Simulation summary

Compound; System; Method; Remark; Result
Sn-substituted rutile TiO2 (1 Sn_Ti per 8-f.u. cell); (001) film at +2% biaxial strain, space group P1; r2SCAN+rVV10; not checked against measurements; "effective coordination number (ECN) of tin 6; largest tin shift from the ideal position 0.01 angstrom; largest oxygen shift from the ideal position 0.09 angstrom"
tetragonal (P42/nmc) ZrO2 doped with Sn on 6.25% of the cation sites, plus uncompensated vacancies on 1.56% of the O sites; stress-free, one quasi-random Zr30Sn2O63 cell; r2SCAN+rVV10; -; "effective CN of Sn 4.9; mean interatomic distance from Sn to its bonded neighbors 2.118 angstrom; effective CN of Zr 6.5; mean interatomic distance from Zr to its bonded neighbors 2.146 angstrom; effective CN of O 3.2; mean interatomic distance from O to its bonded neighbors 2.145 angstrom"
(100)-oriented TiO2/SnO2 superlattice in the rutile structure; 3 and 1 cation planes in turn, stress-free, space group P2; r2SCAN+rVV10; not checked against measurements; "effective coordination number (ECN) of tin 6; largest tin shift from the ideal position 0.00 angstrom; largest oxygen shift from the ideal position 0.08 angstrom"